Computed values

PBEsol predicts that CsScCdBr6 (space group P312) has an atomic volume of 37.8 Å³/atom.

PBE0 predicts that tetragonal ordered Ba₀.₅Sr₀.₅Cl₂ (space group P4/mmm, #123) (superlattice, 1/1 stacking) has a theoretical bandgap energy of 7.16 eV.

HSE06 gives monoclinic Sr₂BiNbO₆ (space group C2/m, #12) (lattice fixed to that of Ba₂BiNbO₆) a theoretical E_g (direct) of 3.303 eV.

PBEsol gives tetragonal Mg₂Zn₃S₄Se (space group I4̄m2, #119) a G_VRH of 24.14 GPa, an isotropic Young's modulus in the Voigt–Reuss–Hill (VRH) scheme of 64.63 GPa, an elastic stiffness c11 of 110.8 GPa, an elastic stiffness c12 of 32.18 GPa and an elastic stiffness c13 of 56.05 GPa.

r²SCAN+rVV10 gives rhombohedral Zr₂CO (space group R3̄m, #166) a ΔH_f of -2.04 eV per atom.

r²SCAN gives CaPdO3 (space group R-3) an atomic volume of 12.6 Å³/atom.

HSE06 gives CsRb2ReO4 (space group I-4) a theoretical bandgap energy of 3.28 eV.

optPBE-vdW predicts that Ca4Ta2O9 (space group P63/m) has a theoretical bandgap energy of 4.57 eV.

HSE06 gives monoclinic HfMoSe₄ (space group C2/m, #12) (remark: doubtful: it includes the strain energy of another functional's geometry) a ΔH_f of -0.94 eV per atom.

r²SCAN gives trigonal Li₂InO₂F (space group P3̄m1, #164) an electron effective mass m* of 0.50 m₀.

r²SCAN+rVV10 gives rhombohedral Pb₂SnBr₆ (space group R3̄m, #166) (external pressure of 4 GPa) a lowest optical-branch frequency at the BZ center (negative for an imaginary mode) of 26.94 cm⁻¹.

HSE06+D3 gives C2INO (space group P-1) a lowest optical-branch frequency at the BZ center (negative for an imaginary mode) of 27.33 cm⁻¹.